First-principles data

Task: estimate the RPBE result for C at the Σ11 (332)[1-10] symmetric tilt grain boundary in bcc Mo (1.07 solute atoms per nm²) (remark: the same calculation in r2SCAN missed its lab check).
Answer: segregation energy from its most stable site in bulk Mo (negative if bound) (most stable site) -1.98 eV